- a Si vacancy with added 4 H near the interface of Si2N2O on Si(001), 3.5 Å into the Si from interface 1: HSE06 hybrid DFT (remark: one site in one model; a broken-symmetry spin state; not checked against measurements) binding energy against dissociation into 4 free H atoms (positive = bound), with charge 0 conserved 12.95 eV, binding energy relative to 4 atomic H (positive if bound), E_F = 0 at the Si VBM 12.88 eV, binding energy relative to 4 free H atoms (positive if bound), Fermi level at mid-gap of Si 12.95 eV